bare Ru(0001), reaction Mo(cht)(CO)3 → Mo(cht)(CO)2* + CO* (Mo(cht)(CO)3 = tricarbonyl(cycloheptatriene)molybdenum), 1.01 nm² cell by r2SCAN+rVV10 -> net Bader charge of the reacting Ru atom at the TS -0.13 e, net Bader charge of the reacting Mo atom at the TS 1.30 e, net Bader charge of the reacting C atom at the TS 0.72 e